First-principles data

With RPBE on rescaled r2SCAN geometries, we obtain for one S atom captured by the Co monovacancy in cobalt aluminide (CoAl) (#221) (S coordination: 8 Al + 6 Co, vacancy E_f included, S ref.: H₂S with H₂ evolved, Co ref.: pure element) (remark: not checked against measurements; run without spin, though r2SCAN would give the crystal moments) an energy of solution ΔE_sol (ZPE not included) of 3.36 eV and a solution energy with zero-point vibrational energy (ZPVE) evaluated at the r2SCAN level of 3.26 eV. With r2SCAN, we obtain for N-site Mn in titanium nitride (TiN) (#225) (Δμi ≤ 0 and vacancy E_f ≥ 0 as the only bounds on the rich limits, no limits from other compounds) (remark: not checked against measurements) a Mn impurity formation energy in the Ti-rich limit, referenced to bulk Mn of 5.19 eV and a Mn impurity formation energy in the N-rich limit, referenced to bulk Mn of 7.41 eV. With PBE0-D3(BJ) on r2SCAN+rVV10 geometries, we obtain for one CO molecule in hydrogenated amorphous silicon-carbon alloy (a-SiC:H) with 42 at.% H (model composition Si₄₀C₄₄H₆₀) (site of lowest insertion energy in one supercell, nearest atom of the unperturbed glass 2.84 Å from its center, tightest contact O–H 2.60 Å) (remark: not checked against measurements; the glass is a bond-switching model; for the intact gas, which may also react with the glass) an E_sol (vs. free gas, < 0 if bound) of -0.37 eV. With optB86b-vdW on r2SCAN geometries, we obtain for Cu in an interstitial position in ditungsten nitride (W₂N) (#141) (remark: not checked against measurements; the host's order may not be its lowest; it pushes an atom of N off its site) an E_sol(Cu) vs. bulk Cu of 3.96 eV. Calculations on an excess Ir atom in non-crystalline Ta₂N (largest interstitial voids as initial sites, relaxed, arithmetic mean over sites) with r2SCAN (remark: not checked against measurements; a learned potential made the glass) yield an insertion energy relative to bulk Ir of -0.71 eV. Calculations on one Kr atom in OSG network (SiCOH) of composition Si₃₀C₁₀O₅₅H₃₀ with a third as many CH3 groups as silicon atoms (site of lowest insertion energy in one supercell, nearest atom of the unperturbed glass 3.23 Å from its center, tightest contact Kr–H 3.25 Å) with r2SCAN on r2SCAN+rVV10 geometries (remark: not checked against measurements; the glass is a bond-switching model) yield an E_sol (vs. free gas, < 0 if bound) of -0.09 eV. With rev-vdW-DF2 on r2SCAN+rVV10 geometries, we obtain for one H2 molecule in densified amorphous SiO2 (at one cell's lowest site, centred 2.99 Å from the nearest atom of the undisturbed glass, closest contact H to O 2.69 Å) (remark: not checked against measurements; the glass is a bond-switching model) an E_sol (vs. free gas, < 0 if bound) of -0.16 eV. Calculations on an extra La atom in organosilicate glass (SiCOH) with one methyl group to three Si (charge 0, mean over cells' lowest sites) with HSE06 on r2SCAN geometries (remark: not checked against measurements; the glass is a bond-switching model) yield an incorporation energy relative to an isolated La atom of -3.15 eV. Calculations on an extra aluminum atom in sp² amorphous BN (q = +1, midgap Fermi level, mean over the most stable site in each supercell) with HSE06 on r2SCAN geometries (remark: not checked against measurements; the glass is a bond-switching model) yield an incorporation energy relative to an isolated Al atom of -6.96 eV. Calculations on one H2 molecule in amorphous sp²-bonded BN (at one cell's lowest site, centred 2.99 Å from the nearest atom of the undisturbed glass, closest contact H to N 2.99 Å) with rev-vdW-DF2 on r2SCAN+rVV10 geometries (remark: not checked against measurements; the glass is a bond-switching model; for the intact gas, which may also react with the glass) yield an E_sol (vs. free gas, < 0 if bound) of -0.20 eV. Calculations on an added Tl atom in a-SiN:H (H content 20 at.%) (q = +1, midgap Fermi level, mean over the most stable site in each supercell) with HSE06 on r2SCAN geometries (remark: not checked against measurements; the glass is a bond-switching model; the guest binds to a flaw of the glass in some cells) yield an incorporation energy relative to an isolated Tl atom of -0.96 eV. With HSE06 on r2SCAN geometries, we obtain for an extra Ga atom in organosilicate glass (SiCOH) with CH₂ as a quarter of its bridges (q = +1, midgap Fermi level, mean over the most stable site in each supercell) (remark: not checked against measurements; the glass is a bond-switching model) an incorporation energy relative to an isolated Ga atom of -1.26 eV. With r2SCAN+rVV10, we obtain for one N2 molecule in amorphous organosilicate dielectric (SiCOH) averaging 0.67 methyl groups per silicon atom (simulated as Si₂₇C₁₈O₄₅H₅₄) (site of lowest insertion energy in one supercell, nearest atom of the unperturbed glass 2.66 Å from its center, tightest contact N–H 2.67 Å) (remark: not checked against measurements; the glass is a bond-switching model) an E_sol (vs. free gas, < 0 if bound) of -0.18 eV and a zero-point energy correction to the solution energy of 0.03 eV. With r2SCAN, we obtain for an Ru atom inserted into amorphous SiOCN containing 11% H (q = +2, midgap Fermi level, mean over the most stable site in each supercell) (remark: not checked against measurements; the glass is a bond-switching model) an insertion energy relative to bulk Ru of 6.25 eV and an incorporation energy relative to an isolated Ru atom of -0.02 eV. Calculations on an extra W atom in amorphous W39Si23N38 (relaxed from the largest voids, mean over sites) with RPBE on r2SCAN geometries (remark: not checked against measurements; a learned potential made the glass; the glass settled further at some sites) yield an insertion energy relative to bulk W of 0.60 eV. With r2SCAN, we obtain for an extra Na atom in hydrogenated amorphous silicon carbonitride (SiCN:H) with 21% H (charge +1, Fermi level at mid-gap, mean over cells' lowest sites) (remark: not checked against measurements; the glass is a bond-switching model; the guest binds to a flaw of the glass in some cells; the glass settled further in some cells) an insertion energy relative to bulk Na of -0.73 eV and an incorporation energy relative to an isolated Na atom of -1.81 eV. With PBEsol on rescaled r2SCAN geometries, we obtain for Cl trapped at a vacancy of Ni in NiSi (Pnma) (Cl next to 5 Ni and 1 Si, one Si atom moved from its own site to a site of Ni, including the vacancy's formation, Cl taken from HCl with release of H2, removed Ni referred to the pure element) (remark: not checked against measurements) an energy of solution ΔE_sol (ZPE not included) of 5.53 eV and a solution energy with zero-point vibrational energy (ZPVE) evaluated at the r2SCAN level of 5.52 eV. Calculations on Ni-site Mo in nickel monoaluminide (NiAl) (#221) with PBEsol on r2SCAN geometries (remark: not checked against measurements) yield a solution energy of Mo relative to bulk Mo and bulk Ni of 1.99 eV. With r2SCAN, we obtain for W-site Al in tungsten disilicide (WSi₂) (#139) (remark: not checked against measurements; may not be converged with the cell's size) a solution energy of Al relative to bulk Al and bulk W of 3.44 eV. With r2SCAN, we obtain for Cu in an interstitial position in zirconium (Zr) (#194) (remark: not checked against measurements) an E_sol(Cu) vs. bulk Cu of 1.57 eV. With PBEsol on r2SCAN geometries, we obtain for an extra Zn atom in hydrogenated amorphous silicon carbonitride (SiCN:H) with 21% H (charge 0, mean over cells' lowest sites) (remark: not checked against measurements; the glass is a bond-switching model; the guest binds to a flaw of the glass in some cells) an insertion energy relative to bulk Zn of 0.02 eV and an incorporation energy relative to an isolated Zn atom of -1.56 eV. Calculations on Hf-site Au in hafnium nitride (HfN) (#225) (Δμi ≤ 0 and vacancy E_f ≥ 0 as the only bounds on the rich limits, no limits from other compounds) with optB86b-vdW on r2SCAN geometries (remark: not checked against measurements) yield an Au impurity formation energy in the Hf-rich limit, referenced to bulk Au of 5.68 eV and an Au impurity formation energy in the N-rich limit, referenced to bulk Au of 4.03 eV. With r2SCAN, we obtain for interstitial Sn in CoSi2 (Fm-3m) (remark: not checked against measurements; it pushes an atom of Si off its site) an E_sol(Sn) vs. bulk Sn of 3.19 eV. Calculations on Ru on Nb's site in NbN (P-6m2) with PBEsol on r2SCAN geometries (remark: not checked against measurements) yield a solution energy of Ru relative to bulk Ru and bulk Nb of 3.72 eV. Calculations on an excess Na atom in non-crystalline Zn₂SiO₄ (q = +1, midgap Fermi level, mean over the most stable site in each supercell) with PBEsol on r2SCAN geometries (remark: not checked against measurements; a learned potential made the glass; the glass settled further in some cells) yield an insertion energy relative to bulk Na of -2.90 eV and an incorporation energy relative to an isolated Na atom of -4.06 eV. With r2SCAN on r2SCAN+rVV10 geometries, we obtain for one Xe atom in Si₄₂C₁₀O₆₄ model of amorphous silicon oxycarbide containing 9 at.% carbon and no hydrogen (site of lowest insertion energy in one supercell, nearest atom of the unperturbed glass 3.55 Å from its center, tightest contact Xe–O 3.56 Å) (remark: not checked against measurements; the glass is a bond-switching model) an E_sol (vs. free gas, < 0 if bound) of -0.10 eV. Calculations on one Ar atom in vitreous Nb₂O₅ (site of lowest insertion energy in one supercell, nearest atom of the unperturbed glass 2.89 Å from its center, tightest contact Ar–O 2.95 Å) with r2SCAN+rVV10 (remark: not checked against measurements; a learned potential made the glass) yield an E_sol (vs. free gas, < 0 if bound) of -0.18 eV and a zero-point energy correction to the solution energy of 0.02 eV. Calculations on an extra Ir atom in amorphous Cu50Ta50 (relaxed from the largest voids, mean over sites) with PBEsol on r2SCAN geometries (remark: not checked against measurements; a learned potential made the glass) yield an insertion energy relative to bulk Ir of -0.49 eV. Calculations on Au on N's site in WN (Pm-3m) with optB86b-vdW on r2SCAN geometries (remark: not checked against measurements) yield a dissolution energy of Au with bulk Au and N₂ as reference states of 5.45 eV. With r2SCAN+rVV10 on rescaled r2SCAN geometries, we obtain for H trapped at a vacancy of Ti in TiSi2 (Cmcm) (H next to 2 Si and 2 Ti, including the vacancy's formation, H taken from H2 gas, removed Ti referred to the pure element) (remark: not checked against measurements) an energy of solution ΔE_sol (ZPE not included) of 3.75 eV and a solution energy with zero-point vibrational energy (ZPVE) evaluated at the r2SCAN level of 3.78 eV. With PBEsol on r2SCAN geometries, we obtain for an extra Cu atom in amorphous SiOₓ with x = 1.75 (charge +1, Fermi level at mid-gap, mean over cells' lowest sites) (remark: not checked against measurements; the glass is a bond-switching model) an insertion energy relative to bulk Cu of 2.79 eV and an incorporation energy relative to an isolated Cu atom of -1.28 eV. Calculations on an extra Sn atom in organosilicate glass (SiCOH) with two methyl groups to three Si (charge +2, Fermi level at mid-gap, mean over cells' lowest sites) with r2SCAN (remark: not checked against measurements; the glass is a bond-switching model) yield an insertion energy relative to bulk Sn of 3.75 eV and an incorporation energy relative to an isolated Sn atom of 0.63 eV.